First-principles data

TiRuIrSn (I-4m2, tetragonal), neutral Ru<sub>Ti</sub> defect, relative to the pure elements, supercell of 32 atoms
functional: optB88-vdW
remark: doubtful: it includes the strain energy of another functional's geometry
formation energy: 2.65 eV